* In-Ga-Zn oxide (amorphous, 3:2:1 metal atomic ratio), O atom (bonded to 2 In and 1 Ga; 2.87 Å from the defect) at interstitial H (charge -1; as H on metal; nearest metals In at 1.9 Å, In at 1.9 Å, Zn at 2.3 Å, In at 2.7 Å and Ga at 3.3 Å): r²SCAN (remark: such values missed their lab check; a learned potential made the glass; usually not the lowest form at this charge) electric quadrupole coupling constant C_Q of the O-17 nucleus 4.84 MHz, quadrupole asymmetry parameter η 0.66
* amorphous indium gallium oxide with an atomic In:Ga ratio of 2:1, O atom (bonded to 3 In and 1 Ga; 2.96 Å from the defect) at an O vacancy holding one H (charge +1; as H on metal; the missing O was bonded to 4 In; nearest metals In at 2.0 Å, In at 2.2 Å, In at 2.3 Å, In at 2.6 Å and In at 3.6 Å): HSE06 on r²SCAN geometries (remark: such values missed their lab check; a learned potential made the glass) electric quadrupole coupling constant C_Q of the O-17 nucleus 2.10 MHz
* amorphous indium zinc oxide with an atomic In:Zn ratio of 1:2, O atom (bonded to 1 In and 3 Zn; 2.84 Å from the defect) at an O vacancy holding one H (charge -1; as H on metal; the missing O was bonded to 4 Zn; nearest metals Zn at 1.8 Å, Zn at 1.8 Å, Zn at 2.0 Å, Zn at 2.1 Å and Zn at 2.9 Å): r²SCAN (remark: such values missed their lab check; a learned potential made the glass; it may ionize in a larger cell; metals trap two of the electrons, and in HSE06 such forms are almost never as stable as charge +1) electric quadrupole coupling constant C_Q of the O-17 nucleus -2.21 MHz, quadrupole asymmetry parameter η 0.72
* In-Ga-Zn oxide (amorphous, 1:1:4 metal atomic ratio), O atom (of a hydroxyl; neighbours Zn at 2.03 Å (which has 5 O), Zn at 2.06 Å (4 O), In at 2.33 Å (6 O); H at 0.997 Å; 1.0 Å from the defect) at interstitial H (charge +1; as a hydroxyl; nearest metals Zn at 2.4 Å, In at 2.5 Å, Zn at 2.5 Å, In at 2.6 Å and Zn at 2.7 Å): r²SCAN (remark: such values missed their lab check; a learned potential made the glass; includes a lasting rearrangement of the glass) electric quadrupole coupling constant C_Q of the O-17 nucleus -4.82 MHz, quadrupole asymmetry parameter η 0.64